La7Ir3 (P63mc), neutral Ir interstitial, 40-atom cell, Ir-rich; r²SCAN; defect formation enthalpy ΔHf -0.66 eV
Ti4SnC2Se (P-6m2), neutral Ti-on-Sn antisite, 32-atom cell; r²SCAN; DOS within ~0.4 eV of EF 0.506 states/eV per atom
Fe₆Co intermetallic (I4/mmm, No. 139), (110) surface, slab thickness = 4.0 Å; r²SCAN; calculated electronic band gap 0.00 eV
sodium strontium ruthenium oxide (NaSr₃RuO₆) (R3̄c, No. 167), neutral vacancy on the sodium sublattice, 44 atoms per supercell; PBEsol (remark: not the ground state); largest atomic spin magnetic moment 1.555 Bohr magnetons
YbIn intermetallic (Pm3̄m, No. 221), neutral helium in an interstitial position, 32 atoms per supercell; r²SCAN; max. displacement of host atoms 0.162 Å
Heusler NbCo2Al (Fm-3m), Cu substituting for Co, 12.5% Cu; GAM; DOS within ~0.4 eV of EF 0.427 states/eV per atom; spin polarisation of the electronic states near the Fermi level 2.29 %; total spin magnetic moment of the cell 7.309 Bohr magnetons; largest atomic spin magnetic moment 1.310 Bohr magnetons
C5 Nb2 Si3 (P3m1, No. 156), germanium dopant on a carbon site (site 3 of 5), on 1 of 20 sublattice sites; r2SCAN+rVV10; DOS within ~0.4 eV of EF 0.320 states/eV per atom
LuNiAl2 (Cmcm), (001) surface, 16.9 Å film; PBEsol; surface energy 2.02 J/m^2
PtAgCuAl3 (Pmm2), Fe substituting for Cu, 1 in 4; BLYP; DOS within ~0.4 eV of EF 0.449 states/eV per atom; spin polarisation of the electronic states near the Fermi level -12.11 %; total spin magnetic moment of the cell 1.479 Bohr magnetons; largest atomic spin magnetic moment 1.703 Bohr magnetons
Al3 O1 S2 Y9 (P3̄m1, No. 164); r²SCAN; density ρ 4.289 g/cm^3; mean nearest-neighbour distance 2.659 Å; lattice parameter a 7.060 Å; c lattice constant 8.623 Å; mean O–neighbor distance (6 nearest neighbors) 2.366 Å; mean S–neighbor distance (6 nearest neighbors) 2.559 Å
C3 Ge2 Si3 (Amm2, No. 38), neutral vacancy on the silicon sublattice (3-fold site), 32 atoms per supercell; GFN1-xTB (tight binding); DOS within ~0.4 eV of EF 0.093 states/eV per atom
InNbO4 (P2/c), Cd substituting for In, 1 in 4; r²SCAN; lattice parameter a 4.882 Å; b-axis lattice constant 5.834 Å; c lattice constant 5.169 Å; mean dopant-site bond length (CN = 6) 2.252 Å; volume change per atom 1.393 %
Ti₂TaMoCo₈ intermetallic (Pmm2, No. 25), magnesium dopant on a titanium site (next to 12 Co, 2 Ta and 2 Ti), on 1 of 4 sublattice sites; r²SCAN (remark: doubtful); substitution energy E_sub 0.72 eV
CaF2 (Fm-3m), K substituting for Ca, 6.25% K; r²SCAN; lattice parameter a 5.475 Å; mean dopant-site bond length (CN = 8) 2.562 Å; volume change per atom 1.965 %
Co1 Ge1 Ni1 Si1 (Pmm2, No. 25); PBEsol; magnetic moment 0.08 μB/atom
barium strontium platinum boride (Ba₂SrPt₇B₂) (C2/m, No. 12), neutral vacancy on the boron sublattice, 36 atoms per supercell; r²SCAN; DOS within ~0.4 eV of EF 0.292 states/eV per atom
Bi2 Sb2 Se1 Te5 (C2/m, No. 12), lead dopant on a bismuth site, on 1 of 6 sublattice sites; rVV10; substitution energy E_sub 0.16 eV
barium zinc selenide (BaZnSe₂) (P4₂/m, No. 84), (101) surface, slab thickness = 4.3 Å; HSE03+SOC; calculated electronic band gap 2.77 eV
magnesium nickel oxide (MgNi₂O₅) (C222₁, No. 20); HSE06; calculated ε(lowest unoccupied) − ε(highest occupied) 0.000 eV; largest atomic spin magnetic moment 1.248 Bohr magnetons
scandium hafnium nitride (ScHf₅N₅) (P1̄, No. 2), phosphorus dopant on a nitrogen site (site 2 of 3), on 1 of 15 sublattice sites; r²SCAN; lattice parameter a 4.583 Å; b-axis lattice constant 5.583 Å; c lattice constant 6.454 Å; mean dopant-site bond length (CN = 6) 2.420 Å; volume change per atom 3.288 %
Hf3TiSe8, neutral Hf vacancy (site 2 of 2) in a sheet, 36-atom cell; PBEsol; work function Φ 5.95 eV
HfZrS2Te2, Bi substituting for Te (next to 2 Hf and 1 Zr) in a sheet, 25% Bi; LAK; work function Φ 5.21 eV
strontium palladium gallium silicide (SrPd₂GaSi) (P4/nmm, No. 129), (100) surface, slab thickness = 8.6 Å; HSE06; work function Φ 3.52 eV
Cs2LaLuS4 (P-3m1), Sr substituting for La, 1 in 4; LDA (remark: doubtful: it includes the strain energy of another functional's geometry); substitution energy E_sub 2.34 eV